Computed values

| crystal | symmetry | functional | result |
|---|---|---|---|
| ZrSb(PO4)3 | R3c | r²SCAN | Zr 4d electron count per atom (filled states) 1.7; VBM-referenced center of mass of the occupied Zr 4d partial DOS -3.87 eV; Sb 5s electron count per atom (filled states) 0.6; VBM-referenced center of mass of the occupied Sb 5s partial DOS -10.37 eV; Sb 5p electron count per atom (filled states) 1.1; VBM-referenced center of mass of the occupied Sb 5p partial DOS -6.92 eV |
| Ba2HfIrO6 | R-3m, no. 166 | r²SCAN | O 2p electron count per atom (filled states) 5.0; occupied O 2p band centre relative to EF -3.80 eV |
| Y2Ni3Zn | P63/mmc, no. 194 | r²SCAN | Y 4d electron count per atom (filled states) 2.4; occupied Y 4d band centre relative to EF -2.37 eV; Ni 3d electron count per atom (filled states) 8.9; occupied Ni 3d band centre relative to EF -1.91 eV; Zn 3d electron count per atom (filled states) 9.9; occupied Zn 3d band centre relative to EF -7.39 eV |
| Hf6TaSn | Pm-3, no. 200 | r²SCAN | Sn 5p electron count per atom (filled states) 3.1; occupied Sn 5p band centre relative to EF -3.08 eV |
| Ag(C4H4N2)(NO2) | C2/c, no. 15 | r2SCAN+rVV10 | N 2p electron count per atom (filled states) 3.0; VBM-referenced center of mass of the occupied N 2p partial DOS -5.31 eV; H 1s electron count per atom (filled states) 0.6; VBM-referenced center of mass of the occupied H 1s partial DOS -6.57 eV |
| MnGe | P213, no. 198 | r²SCAN | Mn 3d electron count per atom (filled states) 5.8; occupied Mn 3d band centre relative to EF -2.63 eV; Ge 4s electron count per atom (filled states) 1.5; occupied Ge 4s band centre relative to EF -8.99 eV; Ge 4p electron count per atom (filled states) 3.0; occupied Ge 4p band centre relative to EF -4.04 eV |
| TaCuAu2 | P4mm | r²SCAN | Ta 5d electron count per atom (filled states) 4.1; occupied Ta 5d band centre relative to EF -2.45 eV; Cu 3d electron count per atom (filled states) 9.7; occupied Cu 3d band centre relative to EF -3.20 eV; Au 5d electron count per atom (filled states) 9.7; occupied Au 5d band centre relative to EF -4.80 eV |
| KBaRhF6 | F-43m, no. 216 | r²SCAN | K 3p electron count per atom (filled states) 6.0; VBM-referenced center of mass of the occupied K 3p partial DOS -12.10 eV; Ba 5p electron count per atom (filled states) 6.0; VBM-referenced center of mass of the occupied Ba 5p partial DOS -11.42 eV; Rh 4d electron count per atom (filled states) 7.1; VBM-referenced center of mass of the occupied Rh 4d partial DOS -1.98 eV |
| Cs2RbPuCl6 | P21/c, no. 14 | r2SCAN+U | Cs 5p electron count per atom (filled states) 6.0; VBM-referenced center of mass of the occupied Cs 5p partial DOS -7.70 eV; Rb 4p electron count per atom (filled states) 6.0; VBM-referenced center of mass of the occupied Rb 4p partial DOS -10.12 eV; Pu 6d electron count per atom (filled states) 1.8; Pu 5f electron count per atom (filled states) 5.2 |
| AgIrS2 | P2/c | r²SCAN | Ag 4d electron count per atom (filled states) 9.8; VBM-referenced center of mass of the occupied Ag 4d partial DOS -4.11 eV; Ir 5d electron count per atom (filled states) 7.6; VBM-referenced center of mass of the occupied Ir 5d partial DOS -2.84 eV; S 3p electron count per atom (filled states) 4.5; VBM-referenced center of mass of the occupied S 3p partial DOS -4.39 eV |
| Sc4Mg3Ag | P4/mmm | r²SCAN | Sc 3d electron count per atom (filled states) 2.0; occupied Sc 3d band centre relative to EF -1.06 eV; Ag 4d electron count per atom (filled states) 9.7; occupied Ag 4d band centre relative to EF -5.31 eV |
| Sc6PdAs2Se3 | C2/m | r²SCAN | As 4p electron count per atom (filled states) 4.1; occupied As 4p band centre relative to EF -3.35 eV; Se 4p electron count per atom (filled states) 4.8; occupied Se 4p band centre relative to EF -4.76 eV |
| ordered Hg0.5Zn0.5Se0.5S0.5 | R3m, no. 160 | r2SCAN+rVV10 | Hg 5d electron count per atom (filled states) 10; VBM-referenced center of mass of the occupied Hg 5d partial DOS -6.49 eV; Zn 3d electron count per atom (filled states) 10; VBM-referenced center of mass of the occupied Zn 3d partial DOS -6.54 eV; Se 4p electron count per atom (filled states) 5.1; VBM-referenced center of mass of the occupied Se 4p partial DOS -2.63 eV |
| Ce3Au6Sn5 | Pmmn | r²SCAN | Ce 5d electron count per atom (filled states) 2.2; occupied Ce 5d band centre relative to EF -2.64 eV; Ce 4f electron count per atom (filled states) 1.2; occupied Ce 4f band centre relative to EF -0.53 eV; Au 5d electron count per atom (filled states) 9.6; occupied Au 5d band centre relative to EF -4.99 eV |
| C26H24Cl2CoN4O8 | P-1, no. 2 | r2SCAN+rVV10 | C 2p electron count per atom (filled states) 2.5; VBM-referenced center of mass of the occupied C 2p partial DOS -5.87 eV; O 2p electron count per atom (filled states) 4.8; VBM-referenced center of mass of the occupied O 2p partial DOS -4.50 eV; Cl 3p electron count per atom (filled states) 5.1; VBM-referenced center of mass of the occupied Cl 3p partial DOS -4.07 eV |
| Sc6PdIn2 | P-62m, no. 189 | r²SCAN | In 5p electron count per atom (filled states) 2.8; occupied In 5p band centre relative to EF -1.91 eV |
| C8H4BrNO3 | Pna21, no. 33 | r2SCAN+rVV10 | C 2p electron count per atom (filled states) 2.4; VBM-referenced center of mass of the occupied C 2p partial DOS -5.33 eV; H 1s electron count per atom (filled states) 0.6; VBM-referenced center of mass of the occupied H 1s partial DOS -6.37 eV; O 2p electron count per atom (filled states) 4.3; VBM-referenced center of mass of the occupied O 2p partial DOS -3.93 eV |
| NaTlWF6 | P-31c | r2SCAN+U | F 2p electron count per atom (filled states) 5.6; VBM-referenced center of mass of the occupied F 2p partial DOS -5.09 eV |
| Cs2Hg2SnBr4 | I4/mmm | r2SCAN+rVV10 | Cs 5p electron count per atom (filled states) 6.0; occupied Cs 5p band centre relative to EF -8.91 eV; Hg 5d electron count per atom (filled states) 10; occupied Hg 5d band centre relative to EF -6.81 eV; Sn 5s electron count per atom (filled states) 1.9; occupied Sn 5s band centre relative to EF -6.46 eV |
| La2Ir3CuSb4 | P-4m2, no. 115 | r²SCAN | Cu 3d electron count per atom (filled states) 9.7; occupied Cu 3d band centre relative to EF -3.24 eV; Sb 5s electron count per atom (filled states) 1.5; occupied Sb 5s band centre relative to EF -10.32 eV; Sb 5p electron count per atom (filled states) 3.4; occupied Sb 5p band centre relative to EF -4.08 eV |
| Ce2Sb | I4/mmm, no. 139 | r2SCAN+rVV10 | Sb 5p electron count per atom (filled states) 3.6; occupied Sb 5p band centre relative to EF -2.59 eV |
| CaIr2Al5 | Immm, no. 71 | r²SCAN | Ir 5d electron count per atom (filled states) 8.3; occupied Ir 5d band centre relative to EF -3.24 eV; Al 3p electron count per atom (filled states) 2.2; occupied Al 3p band centre relative to EF -3.68 eV |
| K6HBr3Cl2 | C2/m, no. 12 | r2SCAN+rVV10 | K 3p electron count per atom (filled states) 6.0; VBM-referenced center of mass of the occupied K 3p partial DOS -12.70 eV; H 1s electron count per atom (filled states) 1.6; VBM-referenced center of mass of the occupied H 1s partial DOS -0.04 eV; Br 4p electron count per atom (filled states) 5.8; VBM-referenced center of mass of the occupied Br 4p partial DOS -1.75 eV |
| ordered Zr0.5Ti0.5Al2 | F-43m, no. 216 | r²SCAN | Zr 4d electron count per atom (filled states) 3.3; occupied Zr 4d band centre relative to EF -1.80 eV; Ti 3d electron count per atom (filled states) 2.9; occupied Ti 3d band centre relative to EF -1.29 eV; Al 3p electron count per atom (filled states) 2.3; occupied Al 3p band centre relative to EF -3.88 eV |
| Na14Fe2O9 | P-1, no. 2 | r2SCAN+U | Fe 3d electron count per atom (filled states) 6.2; VBM-referenced center of mass of the occupied Fe 3d partial DOS -3.69 eV; O 2p electron count per atom (filled states) 5.4; VBM-referenced center of mass of the occupied O 2p partial DOS -2.96 eV |
| Sr3Ag7In2 | R-3m, no. 166 | r²SCAN | Ag 4d electron count per atom (filled states) 9.9; occupied Ag 4d band centre relative to EF -4.98 eV; In 5s electron count per atom (filled states) 1.5; occupied In 5s band centre relative to EF -5.58 eV; In 5p electron count per atom (filled states) 2.6; occupied In 5p band centre relative to EF -2.82 eV |
| TiFeRhGa | F-43m, no. 216 | r²SCAN | Ti 3d electron count per atom (filled states) 2.8; occupied Ti 3d band centre relative to EF -2.81 eV; Fe 3d electron count per atom (filled states) 7.0; occupied Fe 3d band centre relative to EF -1.87 eV; Rh 4d electron count per atom (filled states) 8.3; occupied Rh 4d band centre relative to EF -3.77 eV |
| Hf6CuIn2 | P-62m, no. 189 | r²SCAN | In 5p electron count per atom (filled states) 2.5; occupied In 5p band centre relative to EF -2.43 eV |
| C32H28Cl4CuN6O2 | P-1, no. 2 | r2SCAN+rVV10 | C 2p electron count per atom (filled states) 2.8; VBM-referenced center of mass of the occupied C 2p partial DOS -5.17 eV; O 2p electron count per atom (filled states) 4.3; VBM-referenced center of mass of the occupied O 2p partial DOS -5.07 eV; Cl 3p electron count per atom (filled states) 5.4; VBM-referenced center of mass of the occupied Cl 3p partial DOS -2.45 eV |
| CaFeIrC2 | Cm, no. 8 | r²SCAN | Fe 3d electron count per atom (filled states) 6.7; occupied Fe 3d band centre relative to EF -2.42 eV; Ir 5d electron count per atom (filled states) 7.3; occupied Ir 5d band centre relative to EF -4.31 eV; C 2p electron count per atom (filled states) 3.4; occupied C 2p band centre relative to EF -4.78 eV |
| Sr2Au3Ga | Fmmm | r²SCAN | Au 5d electron count per atom (filled states) 9.8; occupied Au 5d band centre relative to EF -4.60 eV; Ga 4s electron count per atom (filled states) 1.6; occupied Ga 4s band centre relative to EF -6.24 eV; Ga 4p electron count per atom (filled states) 2.7; occupied Ga 4p band centre relative to EF -2.38 eV |
| LaCu3Ga2 | Cmmm, no. 65 | r²SCAN | La 5d electron count per atom (filled states) 2.4; occupied La 5d band centre relative to EF -2.42 eV; La 4f electron count per atom (filled states) 0.2; occupied La 4f band centre relative to EF -1.96 eV; Cu 3d electron count per atom (filled states) 9.7; occupied Cu 3d band centre relative to EF -3.21 eV |